DFT results

Sc5Se6 (C2/m) by r2SCAN meta-GGA → Re(ε) at 633 nm 2.2, optical dielectric constant (imaginary part, 633 nm) 1.6
La8In (C2/m) by r2SCAN meta-GGA → Re(ε) at 633 nm -15, optical dielectric constant (imaginary part, 633 nm) 25
Ag2CuAl (P4mm) by r2SCAN meta-GGA → Re(ε) at 633 nm -14, optical dielectric constant (imaginary part, 633 nm) 13
ordered ZrFeIrGa0.5Al0.5 (P-4m2) by r2SCAN meta-GGA → Re(ε) at 633 nm 7.9, optical dielectric constant (imaginary part, 633 nm) 12
LaScAu (P4/nmm) by r2SCAN meta-GGA → Re(ε) at 633 nm -0.62, optical dielectric constant (imaginary part, 633 nm) 23
Sr2MgCu3Sb4 (P-4m2) by r2SCAN meta-GGA → Re(ε) at 633 nm 12, optical dielectric constant (imaginary part, 633 nm) 8.2
YMgPd (P-62m) by r2SCAN meta-GGA → Re(ε) at 633 nm -8.0, optical dielectric constant (imaginary part, 633 nm) 14
Ti3CrAl2 (Cmmm) by r2SCAN meta-GGA → Re(ε) at 633 nm 6.7, optical dielectric constant (imaginary part, 633 nm) 32
AgSb2As (P4mm) by r2SCAN meta-GGA → Re(ε) at 633 nm -21, optical dielectric constant (imaginary part, 633 nm) 21
Sr2ZnGe2 (C2/m) by r2SCAN meta-GGA → Re(ε) at 633 nm 13, optical dielectric constant (imaginary part, 633 nm) 18
ScNiAl3 (Pnma) by r2SCAN meta-GGA → Re(ε) at 633 nm 0.58, optical dielectric constant (imaginary part, 633 nm) 18
TiMn2 (P63/mmc) by r2SCAN meta-GGA → Re(ε) at 633 nm 2.4, optical dielectric constant (imaginary part, 633 nm) 27
Y3Ga4Ge2 (P-62m) by r2SCAN meta-GGA → Re(ε) at 633 nm -5.2, optical dielectric constant (imaginary part, 633 nm) 26
PtSnTe4 (P2/m) by r2SCAN+rVV10 → Re(ε) at 633 nm 0.85, optical dielectric constant (imaginary part, 633 nm) 30
CaCu2P2 (P4/nmm) by r2SCAN meta-GGA → Re(ε) at 633 nm 4.6, optical dielectric constant (imaginary part, 633 nm) 4.2
Mg5Pd2Sn2 (Cmce) by r2SCAN meta-GGA → Re(ε) at 633 nm -18, optical dielectric constant (imaginary part, 633 nm) 16
LaMgAg4In2 (R-3m) by r2SCAN meta-GGA → Re(ε) at 633 nm -6.8, optical dielectric constant (imaginary part, 633 nm) 13
LaCuAl (Pnma) by r2SCAN meta-GGA → Re(ε) at 633 nm 0.45, optical dielectric constant (imaginary part, 633 nm) 23
Ba3In8Sn3 (Immm) by r2SCAN meta-GGA → Re(ε) at 633 nm -7.7, optical dielectric constant (imaginary part, 633 nm) 24
Cu5Ga2Al (I4/mmm) by r2SCAN meta-GGA → Re(ε) at 633 nm -12, optical dielectric constant (imaginary part, 633 nm) 19
Mg6Ni2Ag (Immm) by r2SCAN meta-GGA → Re(ε) at 633 nm -14, optical dielectric constant (imaginary part, 633 nm) 20
La4AuGaN (Cmcm) by r2SCAN meta-GGA → Re(ε) at 633 nm -0.50, optical dielectric constant (imaginary part, 633 nm) 16
NiAlGe (P4/nmm) by r2SCAN meta-GGA → Re(ε) at 633 nm 10, optical dielectric constant (imaginary part, 633 nm) 14
Cu13Al3 (Amm2) by r2SCAN meta-GGA → Re(ε) at 633 nm -12, optical dielectric constant (imaginary part, 633 nm) 4.5